OH-terminated α-Al2O3(0001) with 15.3 bridging OH nm⁻², those unreacted O-H bonds that were held in place (17 per cell) around the step O-H* + SiMe2(NMe2)2 → O-SiMe2(NMe2)* + HNMe2, 1.4 nm² cell by finite-field PBEsol (remark: not checked against measurements; each bond is taken as a local mode) → summed infrared intensity of their stretches (before the step, field normal to the surface) 85 km/mol
4H-SiC(0001) surface with each topmost Si atom terminated by one OH group, those unreacted O-H bonds that were held in place (3 per cell) around the step O-H* + MoO2Cl2 → O-MoO2Cl* + HCl, 1.0 nm² cell by finite-field PBEsol (remark: not checked against measurements; an idealized termination; each bond is taken as a local mode) → summed infrared intensity of their stretches (before the step, field normal to the surface) 21 km/mol
(101) face of α-cristobalite SiO2 bearing 2.4 –OSi(CH3)3 and 2.4 –OH groups per square nanometer, those unreacted O-H bonds that were held in place (2 per cell) around the step O-H* + HfCl4 → O-HfCl3* + HCl, 1.6 nm² cell by finite-field PBEsol (remark: not checked against measurements; one of several forms of this termination; each bond is taken as a local mode) → summed infrared intensity of their stretches (before the step, field normal to the surface) 22 km/mol
Si(111), with one H on each top Si atom, those unreacted Si-H bonds that were held in place (8 per cell) around the step Si-H* + HfCl4 → Si-HfCl3* + HCl, 1.2 nm² cell by finite-field PBEsol (remark: not checked against measurements; each bond is taken as a local mode) → summed infrared intensity of their stretches (before the step, field normal to the surface) 91 km/mol
hydroxylated monoclinic HfO2(-111), with 2.3 terminal OH and 2.3 bridging OH per nm², those unreacted O-H bonds that were held in place (3 per cell) around the step O-H* + MoO2Cl2 → O-MoO2Cl* + HCl, 1.3 nm² cell by finite-field PBEsol (remark: not checked against measurements; the product may have lower forms; each bond is taken as a local mode) → summed infrared intensity of their stretches (after the step, field normal to the surface) 48 km/mol
hydroxylated (0001) surface of wurtzite ZnO with 5.6 bridging OH groups per nm², those unreacted O-H bonds that were held in place (4 per cell) around the step O-H* + SiMe3(NMe2) → O-SiMe3* + HNMe2, 1.1 nm² cell by finite-field PBEsol (remark: not checked against measurements; the slab has an unscreened polarization field; each bond is taken as a local mode) → summed infrared intensity of their stretches (before the step, field normal to the surface) 6 km/mol